At the r2SCAN level, Ag1 Au1 O4 Pd2 [P2/m, #10] shows an Ag-site V_zz of -11.9 ×10²¹ V/m² and a silver electric field gradient (EFG) asymmetry parameter of 0.51. At the r2SCAN level, La8 Rh1 Ru3 [Cm, #8] shows a Rh-site V_zz of 4.22 ×10²¹ V/m² and a rhodium electric field gradient (EFG) asymmetry parameter of 0.67. At the r2SCAN+rVV10 level, Ga1 Ge1 Sb1 [P-3m1, #164] shows a Ga-site V_zz of -5.22 ×10²¹ V/m², a gallium electric field gradient (EFG) asymmetry parameter of 0.00, a Ga quadrupolar coupling magnitude of 21.6 MHz, a Ga NQR frequency ν_NQR (highest line) of 10.8 MHz, a Ge-site V_zz of 0.03 ×10²¹ V/m² and a Sb-site V_zz of 18.8 ×10²¹ V/m². At the r2SCAN level, SrCu2BS4 [I-42m] shows a Sr-site V_zz of 1.38 ×10²¹ V/m², a strontium electric field gradient (EFG) asymmetry parameter of 0.00, a Sr quadrupolar coupling magnitude of 10.2 MHz, a Sr NQR frequency ν_NQR (highest line) of 1.69 MHz, a Cu-site V_zz of 1.01 ×10²¹ V/m² and a copper electric field gradient (EFG) asymmetry parameter of 0.00.